First-principles data

ωB97X-D3(BJ) predicts that the gas-phase ligand-exchange reaction HfH2(CH3O)2 + AlH3 → HfH3(CH3O) + AlH2(CH3O) has a 298 K reaction entropy at 1 bar of 0.4 J/(mol K) and a zero-point energy correction to the reaction enthalpy of 2.7 kJ mol⁻¹.